Li2Fe3Ni9P7 (space group P-6)
functional: GGA-PBEsol
heat of formation: -0.66 eV atom⁻¹

CuAlF5 (space group Pmmm)
functional: r²SCAN
computed direct gap E_g^dir: 1.46 eV

Ni7Rh4H4 (space group I4/mmm)
functional: r²SCAN
heat of formation: 0.04 eV atom⁻¹

Sr2YTaO6 (space group I4/m)
functional: HSE
magnetic moment per atom: 0.00 μB/atom

AsSeI (space group P3m1)
functional: diffusion Monte Carlo on cohesion (with LDA's fixed nodes)
E_coh (DMC): 2.30 eV atom⁻¹

NiSbAs (space group Pmn2_1)
functional: r²SCAN
mass density: 7.61 g/cm^3
energy above the convex hull of competing phases: 11 meV/atom
cohesion energy: 3.58 eV atom⁻¹
DOS at the Fermi level: 0.43 per eV per atom

Zr2SnN4 (space group Fd-3m)
functional: r²SCAN
heat of formation: -1.14 eV atom⁻¹

Mn4As2Te (space group R-3m)
functional: HSE
computed direct gap E_g^dir: 2.03 eV
mass density: 5.57 g/cm^3